compound, case, functional, remark, barrier height for polarization switching [meV per formula unit]
polar orthorhombic (Pca21) Hf0.5Zr0.5O2, "(011) film at -2% biaxial strain, one quasi-random Hf16Zr16O64 cell, lowest unconstrained path found for polarization reversal in 32 formula units", r2SCAN+rVV10, not checked against measurements; the path passes a structure below both polar states, 21.9